First-principles data

[r2SCAN+U] HfW₂O₈ (hafnium tungsten oxide) (C2/c, #15): ρ = 7.78 g/cc, decomposition energy ΔE_d (compound minus competing phases) = 24 meV/atom
[HSE06 with spin-orbit coupling where it matters, over all directions] Zr3W3Sb4Te10 (R3m), carriers: electrons: electron band mass = 0.67 m₀